- KFrCl2 in R-3m, #166, point defect v_{Cl}×, simulation box of 28 atoms: PBEsol (remark: doubtful: the moment doesn't fit the electron count, so bands are partly filled on this k-mesh) net magnetic moment of the simulation cell (spin only) 0.750 μ_B, max. atomic spin moment m_s 0.022 μ_B
- ordered AlP0.25As0.5Sb0.25 in I-42m, #121: SG4 electron band mass 0.23 m_e
- HgSnS in P3m1: r2SCAN (remark: doubtful: the gap is so narrow that the bands may be inverted) electron band mass 0.24 m_e
- SnAg3Mg4(11-20) slab in R-3m, #166, t_film = 7.1 Å: r2SCAN E_surf 0.70 J m⁻²
- AuNiMn4N2 in P-6m2, #187: HSE06 (remark: doubtful: it includes the strain energy of another functional's geometry) formation energy per atom 0.12 eV per atom
- ZnCu7 in Fm-3m, #225, point defect Au_{Zn}, 1/4 substitution: HISS N(E) within ~0.4 eV of E_F 0.202 states/eV per atom
- Sn2GaZr5 in C2/c, #15, point defect Zr_{Sn}×, simulation box of 32 atoms: MS1 N(E) within ~0.4 eV of E_F 0.911 states/eV per atom
- PtBr2I2 in P-1, #2, point defect v_{I}× (site 1 of 2), simulation box of 30 atoms: HSE06+D3(BJ) (remark: doubtful) theoretical largest spacing between adjacent energy levels near the Fermi level 0.617 eV, theoretical highest occupied to lowest unoccupied eigenvalue gap 0.617 eV
- Al3Ru4Ti in I4/mmm, #139, point defect v_{Al}× (site 1 of 2), 32-atom cell, chemical potentials of the pure elements: rev-vdW-DF2 (remark: doubtful: it includes the strain energy of another functional's geometry) defect formation enthalpy ΔH_f 4.92 eV
- Pb3SSeTe(100) slab in C2/m, #12, t_film = 19.5 Å: SevenNet-0 (machine-learned potential) E_surf 0.22 J m⁻²
- Zr2Be17 in R-3m, #166, point defect Y_{Zr}, 1/4 substitution: r2SCAN N(E) within ~0.4 eV of E_F 0.156 states/eV per atom
- Al4Cu3Mn in P4/mmm, #123, point defect v_{Mn}×, simulation box of 32 atoms: r2SCAN N(E) within ~0.4 eV of E_F 0.285 states/eV per atom, spin polarization near E_F -12.99 %, net magnetic moment of the simulation cell (spin only) 8.421 μ_B, max. atomic spin moment m_s 3.045 μ_B
- ordered Sc0.4Ga0.2Al0.4N in R3m, #160, point defect v_{Al}× (site 1 of 2), 40-atom cell, chemical potentials of the pure elements: PBEsol (remark: doubtful) defect formation enthalpy ΔH_f 7.86 eV
- CoCu4Al5 in C2/m, (100) surface, 20.0 Å film: r2SCAN average nearest-neighbour interatomic distance 2.412 angstrom, slab thickness between the outermost nuclei 19.52 angstrom, shortest interatomic distance 2.298 angstrom
- ZrHf2C2N(11-20) slab in P-3m1, #164, t_film = 9.8 Å: WC E_vac − E_F 3.01 eV
- MnPdGa2 in P4/mmm: PET-OMat-S (machine-learned potential) atomic volume 14.2 A^3/atom